Calculated properties

[HSE06 ΔSCF on r²SCAN geometries] diamond cubic Si (Fd-3m), Sn on Si's site next to interstitial Si, charge +2, atom: Sn with 5 Si at 2.52 to 2.84 Å, part of the defect (remark: such values missed their lab check, which had only other elements; one k-point can split like atoms by about 0.3 eV): core-level Sn 3d binding-energy shift (relative to Sn on Si's site at charge 0) = 0.91 eV
[PBEsol ΔSCF on r²SCAN geometries] wurtzite ZnO (P63mc), Li on Zn's site next to Sn on Zn's site, charge +1, atom: Sn with 5 O at 1.97 to 2.15 Å, part of the defect (remark: such values missed their lab check, which had only other elements): core-level Sn 3d binding-energy shift (relative to Sn on Zn's site at charge +2) = -0.90 eV
[r²SCAN ΔSCF] rutile SnO2, substitutional Al on the Sn site (Al_Sn), charge -1, atom: Sn with 6 O at 2.05 to 2.10 Å, 3.1 Å from the defect (remark: such values missed their lab check, which had only other elements): core-level Sn 3d binding-energy shift (relative to the perfect crystal) = -0.39 eV, initial-state part of the Sn 3d shift (relative to the perfect crystal) = -0.39 eV, final-state (screening) part of the Sn 3d shift (relative to the perfect crystal) = 0.00 eV
[PBEsol ΔSCF on r²SCAN geometries] monoclinic HfO2, H–Sn defect pair (H_i–Sn_Hf), charge -1, atom: Sn with 7 O at 2.01 to 2.40 Å, part of the defect (remark: such values missed their lab check, which had only other elements): core-level Sn 3d binding-energy shift (relative to Sn on Hf's site at charge 0) = -0.37 eV
[HSE06 ΔSCF on r²SCAN geometries] α-quartz SiO2 (P3221), vacancy–Sn defect pair (Vac_Si–Sn_Si), charge 0, atom: Sn with 4 O at 1.91 to 2.02 Å, part of the defect (remark: such values missed their lab check, which had only other elements): core-level Sn 3d binding-energy shift (relative to Sn on Si's site at charge 0) = 0.30 eV
[r²SCAN ΔSCF] InGaZnO4 (P2/m), O–Sn defect pair (O_i–Sn_Ga), Ga and Zn ordered in rows, charge -1, atom: Sn with 6 O at 1.93 to 2.17 Å, part of the defect (remark: such values missed their lab check, which had only other elements): core-level Sn 3d binding-energy shift (relative to Sn on Ga's site at charge +1) = -1.65 eV, initial-state part of the Sn 3d shift (relative to Sn on Ga's site at charge +1) = -1.66 eV, final-state (screening) part of the Sn 3d shift (relative to Sn on Ga's site at charge +1) = 0.01 eV